Simulation summary

| compound | system | functional | remark | energetically favored charge state with E_F at the top of the valence band of monolayer MoS2 [e] | lowest-energy charge state when the Fermi level is at the conduction band edge of the MoS2 monolayer [e] |
|---|---|---|---|---|---|
| O dangling bond (backed by three Hf) near the interface of amorphous HfO2 on monolayer MoS2 | within non-crystalline HfO2, 1.5 Å from interface no. 2 | TASK | one site in one model; shallow levels aren't counted; the defect moves or rebonds away from this site | 1 | -1 |